First-principles data

Within RPBE ΔSCF on r2SCAN+rVV10 geometries, a surface Ni atom (bonded to 4 Si, and to Cl of the adsorbate; 0.2 Å above the adsorbate-free surface's top heavy atom) beside reacted WCl6 (split into Cl4W (on Ni and Si) and 2 × Cl (on Si)) on bare NiSi(010), in the setting Pnma, whose b is the shortest axis (coverage 0.89 per nm²) (remark: its lab check passed, but had no case like this; the thin slab distorts; the surface is metastable, as it has a lower form; its calibration, in a metal, may not carry over; other products may be lower) is found to have a Ni 2p3/2 binding energy (referenced to the Fermi level, calibrated to one measured line) of 852.86 eV.

A surface Ni atom (bonded to 6 Al and 3 Ni, and to S of the adsorbate; 0.2 Å below the adsorbate-free surface's top heavy atom; one of 2 alike) beside reacted SF4 (split into S (on Al and Ni), 2 × F (on Al and Ni) and 2 × F (on Al)) on bare NiAl(110) (coverage 1.08 per nm²) was studied in r2SCAN ΔSCF on r2SCAN+rVV10 geometries (remark: its lab check passed, but had no case like this; other products may be lower), where its Ni 2p3/2 binding energy (referenced to the Fermi level, calibrated to one measured line) equals 852.66 eV, its ΔBE(Ni 2p3/2) vs. the substrate peak equals -0.21 eV, its initial-state Ni 2p3/2 chemical shift referenced to the substrate signal equals -0.30 eV and its final-state contribution to the Ni 2p3/2 core-level shift relative to the substrate peak equals 0.09 eV.